Computed values

At the r2SCAN ΔSCF on r2SCAN+rVV10 geometries level, a surface Zr atom (bonded to 6 O, and to Cl of the adsorbate; 1.3 Å below the adsorbate-free surface's top heavy atom) beside the adsorbed product of the step O-H* + AlMe2Cl → O-AlMeCl* + CH4 on OH-terminated m-ZrO2(-111) (4.5 bridging OH nm⁻²) (coverage 0.75 per nm²) (remark: its lab check passed, but had no case like this; the product may have lower forms; less sure for a transition metal in a compound) shows a Zr 3d5/2 core-level shift with respect to the substrate line of 0.41 eV, an initial-state part of BE(Zr 3d5/2) − BE(substrate Zr 3d5/2) of 0.35 eV and a final-state relaxation term in BE(Zr 3d5/2) − BE(substrate Zr 3d5/2) of 0.06 eV.